First-principles data

Formula; Case; Theory; Remark; Anharmonic wavenumber estimated from a Morse potential [cm^-1]
α-cristobalite SiO₂(101) surface with 4.9 single silanol groups per nm²; band of the antisymmetric N-H stretch of weakly hydrogen-bonded NH2 bonded to N (one mode per cell) at the reacting site after the step O-MoCl4* + N2H4 → O-MoCl3(NHNH2)* + HCl (earlier: MoCl5 binds at O-H and loses Cl as HCl), cell covering 1.6 square nanometres; r2SCAN+rVV10; "such values missed their lab check in r2SCAN+rVV10; the product may have lower forms; rough for a hydrogen-bonded group"; 3427
amorphous InGaZnO4 with 6.9 OH per nm²; band of the O-H stretch of hydrogen-bonded OH bonded to two Zn (one mode per cell) at the reacting site after the step O-H* + O-WF5* → (O)2WF4* + HF (earlier: WF6 binds at O-H and loses F as HF), 1.2 nm² cell; r2SCAN+rVV10; "such values missed their lab check in r2SCAN+rVV10; one small patch, and a learned potential made the glass; the product may have lower forms; rough for a hydrogen-bonded group"; 3406
hydroxylated monoclinic HfO2(-111), with 2.3 terminal OH and 2.3 bridging OH per nm²; "band of the O-H stretch of hydrogen-bonded OH bonded to two Hf (the 2nd highest in wavenumber of 3 such; one mode per cell) at the reacting site after the step O-H* + TiCl4 → O-TiCl3* + HCl, 1.3 nm² cell"; r2SCAN+rVV10; "such values missed their lab check in r2SCAN+rVV10; the product may have lower forms; rough for a hydrogen-bonded group"; 2982
hydroxylated hexagonal La2O3(0001), with 10.0 OH per nm²; band of the O-H stretch of weakly hydrogen-bonded OH bonded to Hf and two La (one mode per cell) at the reacting site after the step O-H* + HfCl4 → O-HfCl3* + HCl, 1.2 nm² cell; r2SCAN+rVV10; "such values missed their lab check in r2SCAN+rVV10; one of several forms of this termination; the product may have lower forms; rough for a hydrogen-bonded group"; 3506
β-Si₃N₄(0001) surface terminated with 6.0 NH₂ and 6.0 NH per nm²; band of the symmetric N-H stretch of weakly hydrogen-bonded NH2 bonded to Si (2 modes per cell) at the reacting site after the step N-H* + SiPh(OMe)3 → N-SiPh(OMe)2* + MeOH, cell covering 1.5 square nanometres; r2SCAN+rVV10; "such values missed their lab check in r2SCAN+rVV10; the product may have lower forms; rough for a hydrogen-bonded group"; 3316
ZB ZnS(110) at a coverage of 1 H₂S per top-layer Zn (2/3 as H₂S*, 1/3 as SH* + H*); "band of the less bonded S-H stretch of hydrogen-bonded SH2 bonded to Zn (the lower in wavenumber of 2 such; one mode per cell) at the reacting site after the step S-H* + SiMe3(NMe2) → S-SiMe3* + HNMe2, cell covering 1.2 square nanometres"; r2SCAN+rVV10; "the product may have lower forms; rough for a hydrogen-bonded group"; 2217